Simulation summary

Si, nearest-neighbor Au_Si–Sb_Si pair, charge 0, spin 1, about C3v symmetry, nucleus: Sb with 3 Si at 2.52 to 2.53 Å and 1 Au at 2.62 Å, part of the defect, 2.62 Å from the atom with the most spin by HSE06 (remark: the ground state is unsure) -> f-projected spin magnetization within the atom's PAW sphere 0.001 electrons
solute B at the Σ11 (332) [11̄0] symmetric tilt boundary of a bcc W bicrystal, with 1.06 solute atoms per square nanometre by r2SCAN (remark: this method missed its lab check) -> energy change on moving the solute from its most stable bulk W site to the most stable segregation site (negative if bound) -2.97 eV
Nb2N (P-31m), interstitial Cl, Cl takes a site of N and pushes that atom out, under 1 bar of Cl2, if no compound forms by r2SCAN (remark: not checked against measurements; the lowest interstitial has a host atom off its site, which may take a high barrier to reach; in the undisturbed crystal it would dissolve less, bind to vacancies more strongly and perhaps move faster) -> common logarithm of the equilibrium Cl-to-host atom ratio in solid solution at 100 °C -55.1, common logarithm of the equilibrium Cl-to-host atom ratio in solid solution at 400 °C -32.7, common logarithm of the equilibrium Cl-to-host atom ratio in solid solution at 800 °C -22.2
MgO, nearest-neighbor Ga_Mg–Na_Mg pair, in the q = 0 charge state by r2SCAN (remark: such values missed their lab check, which had only other elements) -> Mg 2p core-electron binding energy shift ΔCEBE referenced to defect-free bulk (initial-state model, mean of 3 atoms at a distance of 3.9 Å from the defect centre) -0.10 eV, Mg 2p binding energy shift relative to defect-free bulk in the initial-state approximation (single atom 4.4 Å from the defect centre) -0.08 eV
clean Rh(111), ordered monolayer of the carboxylic acid C13H10O2 (R-COOH → RCOO* + ½ H2, R = biphenyl-4-yl), packing density 4.02 molecules/nm², 2 per supercell by rev-vdW-DF2 -> number of adsorbate–surface bonds averaged over the molecules 2 per molecule, mean bonding distance between oxygen in the molecule and rhodium in the surface 2.08 Å
AlN, nearest-neighbor Ca_Al–V_N pair, charge +1, spin 1/2, about Cs symmetry, nucleus: Ca with 4 N at 2.19 to 2.87 Å, part of the defect, 3.11 Å from the atom with the most spin by r2SCAN on HSE06 geometries (remark: the isotropic part lacks core polarization) -> isotropic ⁴³Ca hyperfine coupling a -52.9 MHz, anisotropic ⁴³Ca hyperfine constant b (A∥ = a + 2b) -7.02 MHz
SiFN(CH₃)₂* scission to SiN(CH₃)₂* + F* on Si-terminated ZrSi₂ (021) (axis convention c < a < b) by harmonic transition-state theory on RPBE//rev-vdW-DF2 (remark: the barrier may be too low, as DFT didn't follow the whole path) -> log10 of the forward rate coefficient in s⁻¹ at 200 °C 8.5, log10 of the forward rate coefficient in s⁻¹ at 300 °C 9.3, log10 of the forward rate coefficient in s⁻¹ at 400 °C 9.9, 300 °C reverse rate constant per site at unit coverages, log10(k/s⁻¹) 5.0
V2N (P-31m), Rh on V's site, rich limits set by the pure elements or spontaneous vacancies, ignoring other compounds by RPBE on r2SCAN geometries (remark: not checked against measurements) -> dissolution energy of Rh from bulk Rh (V-rich) 2.16 eV, dissolution energy of Rh from bulk Rh (N-rich) 0.89 eV
the aqueous cleavage of the Si-Si bond of Si(OH)3-SiH2F (a cluster model of silicon) by water, 3 further explicit waters, in pure water, associative path by ωB97M-V/SMD//B3LYP-D4 (remark: this method missed its lab check) -> ΔE_elec of the product complex vs. separated reactants -156.4 kJ mol⁻¹
amorphous HfO₂ on an amorphous InGaZnO₄ substrate, O atom (bonded to 1 Zn at 1.91 Å and 2 In at 2.04 to 2.14 Å; 5.2 Å from the defect's centre; 5.3 Å into the amorphous InGaZnO4 from the interface) at a Ga vacancy with added 2 H (charge +2; spin moment 1 μB; 2.3 Å into the amorphous InGaZnO4 from the interface) in a stack by r2SCAN ΔSCF on HSE06 geometries (remark: atoms' shifts narrowly missed their lab check; one small model of the interface; the mean of any spin-split line; includes a wider rearrangement of the stack; atoms move off their sites) -> ΔBE(O 1s) vs. the interior mean of defect-free amorphous InGaZnO₄ -0.51 eV
amorphous indium-gallium oxide (1:5 In:Ga), O atom (bonded to 3 Ga; to 4 Ga without the defect; 3.40 Å from the defect) at interstitial H (charge -1; as a hydroxyl; nearest metals Ga at 2.3 Å, Ga at 2.8 Å, Ga at 2.8 Å, Ga at 2.8 Å and Ga at 3.2 Å) by r2SCAN (remark: such values missed their lab check; a learned potential made the glass; the structure isn't a minimum in HSE06; metals trap two of the electrons, and in HSE06 such forms are almost never as stable as charge +1) -> ¹⁷O NMR quadrupolar coupling parameter C_Q 5.25 MHz, electric field gradient asymmetry parameter 0.28
solid Os(C17H29)(CO)2H (C17H29 has SMILES CC(C)c1c[c-](C(C)C)c(C(C)C)c1C(C)C), C2/c molecular crystal, 4 f.u. per primitive unit cell, hypothetical packing using the Ru analogue as template, disorder reduced to one ordered configuration by r2SCAN-D4//rev-vdW-DF2 (remark: the same calculation in rev-vdW-DF2 missed its lab check on differences between like compounds; melting and decomposition are ignored; this method overstates metal-organics' vapor pressures, on average over tenfold) -> log10(p_vap/Pa) at 25 °C -0.7, log10(p_vap/Pa) at 75 °C 1.9, log10(p_vap/Pa) at 125 °C 3.8, log10(p_vap/Pa) at 175 °C 5.3, T_sub at a vapor pressure of 1 Torr 353 K
amorphous indium-zinc oxide (1:5 In:Zn), Zn atom (neighbours O at 1.93, 1.94, 1.97 and 2.09 Å; nearest metal Zn at 2.97 Å; 2.36 Å from the defect) at interstitial H (charge +1; as a hydroxyl; nearest metals Zn at 2.4 Å, Zn at 2.6 Å, Zn at 2.6 Å, Zn at 2.8 Å and Zn at 2.9 Å) by HSE06 ΔSCF on r2SCAN geometries (remark: not checked against measurements; a learned potential made the glass; includes a lasting rearrangement of the glass; without the cell's charged background, about 0.2 eV higher per unit of positive charge) -> Zn 2p binding energy relative to the average for zinc in the defect-free film 0.08 eV
decomposition of surface-bound Al(CH₃)F to surface-bound Al(CH₃) and fluorine adatom on Pt(111) by harmonic transition-state theory on RPBE//rev-vdW-DF2 (remark: a bond is so stretched that an adsorbate may be little more than its pieces) -> log10 of the forward rate coefficient in s⁻¹ at 200 °C -5.6, log10 of the forward rate coefficient in s⁻¹ at 300 °C -2.3, log10 of the forward rate coefficient in s⁻¹ at 400 °C 0.1
amorphous In-Ga-Zn-O (In:Ga:Zn = 1:4:1), Ga atom (bonded to 4 O; 3.88 Å from the defect) at interstitial H (charge -1; as H on metal; nearest metals In at 1.9 Å, In at 2.1 Å, Ga at 2.8 Å, In at 3.0 Å and Ga at 3.0 Å) by r2SCAN (remark: not checked against measurements; a learned potential made the glass; usually not the lowest form at this charge; without the cell's charged background, about 0.2 eV higher per unit of positive charge; with the core hole its sign may differ) -> initial-state chemical shift of the Ga 1s binding energy from its mean in the defect-free film -0.04 eV, initial-state contribution to the Ga 1s binding energy shift, referenced to the same atom with no defect present 0.08 eV
the aqueous cleavage of the Si-Si bond of Si(OH)3-SiH2PH2 (a cluster model of phosphorus-doped silicon) by HF2⁻, 3 further explicit waters, etchant at 1 mol/L, associative path by ωB97M-V/C-PCM//B3LYP-D4 (remark: this method missed its lab check; in ωB97M-V/SMD it lies below a neighboring minimum, so is no barrier from that side) -> Gibbs free energy of TS3 (H transfer) relative to the separated reactants at 25 °C 27.7 kJ mol⁻¹
Mg diffusion along the Σ5 (310)[001] symmetric tilt grain boundary in bcc Mo by r2SCAN (remark: this method missed its lab check; may depend on the cell's width) -> Mg interstitial(cy) migration barrier along [001] 1.00 eV, Mg interstitial(cy) migration barrier along [13̄0] 1.00 eV
rutile (TiO₂), point defect Rh_Ti, charge 0, spin 1/2, about C2h symmetry, nucleus: Ti with 6 O at 1.92 to 1.99 Å, 3.58 Å from the atom with the most spin, mean of 4 alike by HSE06 (remark: not checked against measurements) -> ⁴⁷Ti quadrupolar coupling constant -17.9 MHz, asymmetry parameter η 0.32
alpha-quartz GeO₂, point defect Au_Ge by DD-RSH-CAM (remark: not converged with the cell's size; spin-orbit coupling matters here, and is left out; less sure for a partly filled d or f shell; the host's gap may be too wide) -> ε(3+/2+) − Ev 2.51 eV, Ec − ε(3+/2+) 5.86 eV, ε(2+/0) − Ev 3.76 eV, Ec − ε(2+/0) 4.62 eV
bare Ir(111), surface Ir atom (bonded to 9 Ir, and to Cl of the adsorbate; 0.1 Å above the adsorbate-free surface's top heavy atom; one of 4 alike) beside intact adsorbed SnCl4, coverage 0.98 per nm² by PBEsol ΔSCF on r2SCAN+rVV10 geometries (remark: its lab check passed, but had no case like this; partly dissociated, with a bond stretched by over 18%; at best metastable, as a reacted form is lower) -> Ir 4f7/2 binding energy (referenced to the Fermi level, calibrated to one measured line) 60.66 eV, iridium 4f7/2 core-electron binding energy shift (ΔCEBE) from the same level in the substrate -0.15 eV
bare Cu(111), C atom (bonded to 3 H and C; one of 3 alike) of intact adsorbed AsH2(tBu), coverage 1.14 per nm² by r2SCAN on r2SCAN+rVV10 geometries (remark: the hole is probably overscreened in this small cell) -> final-state partial charge on C from Bader analysis, including the charge of the core hole -1.13 e, adsorbate's uptake of Bader electrons in response to core ionisation (overstates the charge transfer) 0.44
amorphous gallium-zinc oxide (1:2 Ga:Zn), Zn atom (bonded to 5 O; 3.12 Å from the defect) at interstitial H (charge -1; as a hydroxyl; nearest metals Zn at 2.4 Å, Zn at 2.4 Å, Ga at 2.5 Å, Zn at 2.9 Å and Zn at 3.1 Å) by r2SCAN (remark: not checked against measurements; a learned potential made the glass; metals trap two of the electrons, and in HSE06 such forms are almost never as stable as charge +1; includes a lasting rearrangement of the glass; without the cell's charged background, about 0.2 eV higher per unit of positive charge; with the core hole its sign may differ) -> initial-state chemical shift of the Zn 1s binding energy from its mean in the defect-free film -0.36 eV, initial-state contribution to the Zn 1s binding energy shift, referenced to the same atom with no defect present 0.11 eV
one H atom on free-standing graphene with a divacancy, at its deepest site by RPBE-D3(0) on r2SCAN+rVV10 geometries (remark: bonds of the sheet break open) -> total spin magnetic moment 1 μB
(101) face of alpha-cristobalite SiO₂ carrying 4.9 hydroxyls per square nanometre as single silanols, O atom (in C9H22O4V; bonded to C and V; one of 3 alike) of the adsorbed product of the step O-H* + VO(OiPr)3 → O-V(OH)(OiPr)3*, coverage 0.61 × 10¹⁴ cm⁻² by r2SCAN ΔSCF on r2SCAN+rVV10 geometries (remark: not checked against measurements; the product may have lower forms) -> core-level O 1s binding-energy shift (relative to O bonded to C and V in gaseous VO(OiPr)3) 0.38 eV, initial-state part of the O 1s shift (relative to O bonded to C and V in gaseous VO(OiPr)3) 1.33 eV, final-state (screening) part of the O 1s shift (relative to O bonded to C and V in gaseous VO(OiPr)3) -0.95 eV
InGaZnO₄ (amorphous, quench rate = 3 K/ps), Ga atom (neighbours O at 1.85, 1.88, 1.92, 1.94 and 2.23 Å; nearest metal Zn at 2.91 Å; 2.34 Å from the defect) at an O vacancy (charge +2; the missing O was bonded to 2 In and 1 Ga; nearest metals Ga at 2.3 Å, In at 2.5 Å, Zn at 2.6 Å, In at 2.9 Å and Zn at 3.2 Å) by HSE06 ΔSCF on r2SCAN geometries (remark: not checked against measurements; a learned potential made the glass; includes a lasting rearrangement of the glass; without the cell's charged background, about 0.2 eV higher per unit of positive charge) -> Ga 2p binding energy relative to the average for gallium in the defect-free film 0.38 eV
diamond-cubic Ge (Fd-3m), Mn on Ge's site, at the measured lattice, charge -1, spin 2, about Cs symmetry, nucleus: Ge with 4 Ge at 2.43 to 2.45 Å, 4.04 Å from the atom with the most spin by HSE06 (remark: the isotropic part lacks core polarization) -> ⁷³Ge A-tensor principal component with the smallest absolute value -3.40 MHz, ⁷³Ge principal hyperfine coupling constant of intermediate magnitude -3.62 MHz, ⁷³Ge principal hyperfine coupling constant (largest in magnitude) -4.00 MHz
bare C54-TiSi2(001), I atom (bonded to Ti of the surface; one of 4 alike) of reacted SiI4 (split into Si (on Si and Ti) and 4 × I (on Ti)), coverage 0.64 per nm² by r2SCAN on r2SCAN+rVV10 geometries (remark: the thin slab distorts; the surface is metastable, as it has a lower form; other products may be lower) -> Bader atomic charge q(I) in the electronic ground state -0.47 e, final-state partial charge on I from Bader analysis, including the charge of the core hole 0.03 e, adsorbate's uptake of Bader electrons in response to core ionisation (overstates the charge transfer) 0.66
Al7BN8 (Cm), Ru on Al's site, an ordered alloy, on the 4b site with 4 N neighbours at a mean 1.90 Å by HSE06 -> dNN(Ru–N) at q = +3 1.77 Å, magnitude of the Ru displacement from its lattice site for defect charge +3 0.19 Å, dNN(Ru–N) at q = +2 1.77 Å, magnitude of the Ru displacement from its lattice site for defect charge +2 0.22 Å, dNN(Ru–N) at q = +1 1.89 Å, magnitude of the Ru displacement from its lattice site for defect charge +1 0.18 Å
baddeleyite (ZrO₂), nearest-neighbor C_O–La_Zr pair, charge +3, on the O site with 3 Zr at 2.05 to 2.16 Å, atom: Zr with 6 O at 2.09 to 2.22 Å and 1 C at 2.47 Å, 2.3 Å from the defect by HSE06 ΔSCF on r2SCAN geometries (remark: such values missed their lab check, which had only other elements) -> Zr 3d core-electron binding energy shift (ΔCEBE) relative to the pristine lattice 0.55 eV
TS of the protolysis NbCl₅(g) + HBr(g) → NbBrCl₄(g) + HCl(g), on the S = 0 spin surface by ωB97X-D3(BJ) -> breaking niobium–chlorine bond distance 2.55 Å, breaking-bond Nb-Cl MBO 0.66, breaking hydrogen–bromine bond distance 1.66 Å, breaking-bond H-Br MBO 0.50, Nb···Br separation in the nascent bond 2.74 Å, Mayer bond order of the developing niobium–bromine bond 0.61
Si₂Ge≡Ge• centre near the SiO₂/relaxed Si₀.₅Ge₀.₅(001) interface, 0.5 Å into the Si0.5Ge0.5 from interface 2, total charge +1, reaction: Ge-H + H in a bond of the channel → bare Ge + H2 by HSE06 (remark: one path at one site in one model; this method missed its lab check) -> barrier height for the reverse reaction 0.70 eV
amorphous indium-zinc oxide (1:3 In:Zn), O atom (neighbours Zn at 1.91 Å (which has 4 O), Zn at 1.92 Å (4 O), In at 2.09 Å (6 O)), defect-free, melt-quenched sample 6, broadened by 1 eV, energy scale aligned to the experimental peak of ZnO by r2SCAN with a full core hole (remark: not checked against measurements; a learned potential made the glass) -> O K-edge absorption intensity at the top of peak 1 of 2 (as a cross section) 1.05 Mb, O K-edge absorption cross section at the 2nd of 2 peaks 0.87 Mb